Simulation summary

When TiMoRu3Ni3 (P4mm) is calculated with MACE-MPA-0 (machine-learned potential), the mean atomic volume is 13 A^3/atom.
We ran GGA-PBEsol on TaHfSi (Ima2) (lattice parameters set to HfWSi values) and found that its theoretical band gap is 0.0 eV.
When CrWO₆ (P4/nmm) (lattice parameters set to WMoO₆ values) is calculated with GGA-PBE (remark: doubtful), the average DOS within approximately ±0.4 eV of the Fermi level is 0.168 states/eV per atom.
We ran DFT-LDA on Sn₃Cu (C2/m) (at 2 GPa) and found that its average DOS within approximately ±0.2 eV of the Fermi level is 0.433 states/eV per atom.
When TiSi₂C₂Sn (P3m1) is calculated with SevenNet-l3i5 (machine-learned potential), the mean atomic volume is 15 A^3/atom.
We ran GGA-PBEsol on TiSiO₄ (Cmmm) (-2.25% axial strain in the [100] direction) and found that its theoretical minimum direct band gap is 0.879 eV.
We ran HSE06@PBE on SrAl2ZrO6 (P4/mmm) and found that its theoretical band gap is 3.6 eV.
When Sn₂Cu₅Ag (Pm) (+1.5% axial strain in the [100] direction) is calculated with DFT-LDA, the cell length a is 4.901 Å, the b-axis length is 4.258 Å, the lattice constant c is 5.449 Å, the calculated density is 9.684 g/cc, the mean distance to the closest neighbouring atom is 2.594 Å and the smallest first-neighbour distance of silver is 2.624 Å.
We ran vdW-DF-cx on ZrMnO₂Br₂ (Pmm2) and found that its magnetic moment is 0.0 Bohr magnetons per atom.
When Sn₂Au₂CuMn₃ (Amm2) (-1% axial strain in the [100] direction) is calculated with GGA-PBE, the cell length a is 4.458 Å, the b-axis length is 5.841 Å, the lattice constant c is 10.39 Å, the calculated density is 10.55 g/cc, the mean distance to the closest neighbouring atom is 2.774 Å and the smallest first-neighbour distance of gold is 2.790 Å.
When wurtzite GaN is calculated with DFT-LDA, the lowest zone-centre optic mode frequency (negative when imaginary) is 139.9 1/cm, the ε∞ (isotropic average) is 5.642 and the directionally averaged long-wavelength refractive index is 2.375. Measurements on it find an electronic permittivity of 5.35 (wurtzite, high-frequency) and a refractive index of 2.5 (wurtzite, 298 K, near band gap energy).
We ran r²SCAN on bcc Mo and found that its average DOS within approximately ±0.2 eV of the Fermi level is 0.538 states/eV per atom and its average band velocity magnitude at EF is 8.576 10⁵ m/s.